1. rhombohedral germanium telluride, -1% uniaxial strain along [1-100]: DFT-r2SCAN computed smallest direct gap 0.850 eV
2. Al1 Cu1 Ti2 [P4mm, tetragonal]: DFT-PBEsol mean Fermi velocity 2.401 10⁵ m/s, shear modulus (Hill average) 62.88 GPa, Young's modulus (Hill average) 162.1 GPa, elastic constant C11 191.7 GPa, elastic constant C12 67.88 GPa, elastic constant C13 114.7 GPa